Computed values

- TlLaTeSe(100) (space group F-43m): DFT (r2SCAN) ionization potential (IP) 4.57 eV
- wurtzite MgSe: DD-r²SCANH with spin-orbit coupling calculated E_gap 4.52 eV; vs expt.: MgSe (zinc blende, F-43m): band gap 4.05 eV (300 K)
- Tl2VO3 (space group Pnma): r²SCAN+U (remark: the magnetic order is undecided) largest local moment 0.74 Bohr magnetons, μ_0M_s 0.10 T, ferromagnetic stabilization energy relative to the lowest competing magnetic order 1 meV per magnetic atom
- ThMgAsN (space group R-3m): DFT (r2SCAN) formation enthalpy -1.39 eV/atom
- NaF (space group Pm-3m): hybrid DFT (HSE06) calculated E_gap 8.33 eV; vs expt.: NaF (Fm-3m): band gap 11.5 eV (approximate value)
- Ti2GaB (space group P63/mmc): DFT (PBEsol) atomic volume 14.4 A^3/atom
- CrFeAl4 (space group P1): DFT (r2SCAN) atomic volume 14.0 A^3/atom
- CdIn6As4Se4(110) (space group F-43m): r²SCAN+rVV10 surface energy 0.72 J/m2
- ordered AlAs0.5P0.5 (space group P-4m2): r²SCANh formation enthalpy -0.71 eV/atom
- Pd9Zn10 (space group Immm), (110) surface: DFT (r2SCAN) surface energy 1.31 J/m2
- tetragonal scheelite BiVO4(101): DFT (r2SCAN) surface energy 0.42 J/m2
- CsHgBr3 (space group Pm-3m): r²SCAN+rVV10 D_calc 5.57 g/cm^3, energy above the lowest-energy combination of other phases 15 meV/atom, atomisation energy per atom 2.36 eV/atom, electronic DOS g(EF) 0.14 per eV per atom